## C16H18S2 in P-1
r2SCAN+rVV10 shifted to the HSE06 gap results
optical absorption edge at 1 μm⁻¹ (direct transitions only): 4.42 eV
computed absorption threshold measured from the band-gap energy: 0.25 eV
optical absorption edge at 10 μm⁻¹ (direct transitions only): 4.61 eV
direct absorption coefficient at 589 nm: 0.00 per μm
ideal PCE at 0.5 μm absorber thickness (direct transitions only): 0.0 %